First-principles data

## LaLu₃Al₄O₁₂ (Im3̄m, cubic)
HISS results
remark: doubtful: it includes the strain energy of another functional's geometry
energy of mixing from LaAlO3 and LuAlO3 in the Pm-3m structure: 6.201 meV/atom

## CuAsO₂, neutral copper vacancy in a sheet, 32 atoms/cell
r2SCAN meta-GGA results
height between the outermost atoms: 1.589 Å
mean outward shift of the defect site's first shell of neighbours: -0.007 Å
largest shift of a host atom: 0.235 Å

## Co₆Pd₂FeNi (Amm2, orthorhombic)
DFT-LDA results
remark: doubtful: it includes the strain energy of another functional's geometry
energy of mixing from Co3PdNi and Co3PdFe in the Cmcm structure: 0.268 meV/atom

## LaNiSnSi (Cmcm)
DFT (PBEsol) results
volume: 20.2 Å³/atom

## Y₅Zn (P4/mmm, tetragonal)
PET-OMAD-S (machine-learned potential) results
formation energy: -0.10 eV/atom

## C14 Laves phase ScTc2 (P63/mmc), neutral Tc vacancy (6-fold site), 36-atom cell, Sc-rich
DFT (PBEsol) results
formation energy: 2.32 eV

## Mg₇Sc (I4/mmm, tetragonal), neutral magnesium antisite on the scandium site, 72 atoms/cell
r2SCAN meta-GGA results
mean outward shift of the defect site's first shell of neighbours: 0.006 Å
largest shift of a host atom: 0.049 Å

## HfSeHBr (R3m, rhombohedral)
HISS+SOC results
electron effective mass: 0.60 m_e

## Co3Ni4Al7 (Pm), neutral C interstitial, 28-atom cell
HSE06 hybrid DFT results
density of states within about 0.4 eV of the Fermi level: 0.286 states/eV per atom

## Sc₂Ga₂GeO₈ (C2/m, monoclinic), neutral scandium vacancy, 26 atoms/cell
r²SCAN+rVV10 results
net spin moment of the cell: 3 μB
largest spin moment on one atom: 0.789 μB

## SnGe₃Se₄S₄ (P1, triclinic)
rev-vdW-DF2 results
formation energy: -0.31 eV/atom

## wolframite-type ScNbO4 (P2/c), Ca substituting for Sc, 1 in 4
r2SCAN meta-GGA results
substitution energy: 4.25 eV

## Mg₃Cd₄ZnO₈ (Pmm2, orthorhombic), neutral cadmium vacancy (site 2 of 3), 32 atoms/cell
N12 results
remark: doubtful: the moment doesn't fit the electron count, so bands are partly filled on this k-mesh
net spin moment of the cell: 1.75 μB
largest spin moment on one atom: 0.233 μB

## Hf₂Zr₃Se₇Te₃ (Cm, monoclinic), 2D sheet, thickness 1 layer
DFT-LDA results
work function: 5.24 eV

## Co3Si (Cmcm), (001) surface, 7.3 Å film
HISS results
remark: doubtful: the cells may be in different spin or electronic states, so their differences needn't come from the stated change
magnetic moment: 1.23 μB/atom

## MgLaAgSi2 (I-4m2), (100) surface, 8.5 Å film
PBEsol+D3 results
remark: doubtful: it includes the strain energy of another functional's geometry
surface energy: 1.62 J/m2